Calculated properties

Q: What does r2SCAN on HSE06 geometries give for a S-vacancy complex (S_Si–V_Si) in Si (charge +1, spin 1/2, about Cs symmetry, nucleus: Si with 4 Si at 2.35 to 2.36 Å, 5.89 Å from the atom with the most spin) (remark: the isotropic part lacks core polarization)?
A: The isotropic hyperfine interaction with the ²⁹Si nucleus is -12.7 MHz and the ²⁹Si anisotropic HFCC A_aniso (A∥ = A_iso + 2A_aniso) is -1.80 MHz.